Crystal & Symmetry & Method & ΔEf [eV per atom] \\
\hline
ZnVO₃ & C2/c & r2SCAN+U & -2.15 \\